When calcium disulfide (CaS2) (I4/mcm, No. 140) is calculated with DFT-PBEsol, the hole mass (harmonic mean over directions) is 0.430 m_e, the shear modulus (Hill average) is 38.44 GPa, the Young's modulus (Hill average) is 95.46 GPa, the elastic constant C11 is 106.3 GPa and the elastic constant C12 is 67.96 GPa.
We ran DFT-HSE06 on FrAsN2 (Fd-3m, No. 227) (remark: doubtful) and found that its hole mass (harmonic mean over directions) is 0.933 m_e.